{"formula": "Sr3PbTe4", "sg": "Pm-3m", "xc": "DFT (PBEsol)", "remark": "doubtful: the cell and its end members may not have kept one structure", "mixing enthalpy with respect to Fm-3m SrTe and Fm-3m PbTe [meV per atom]": 13.21}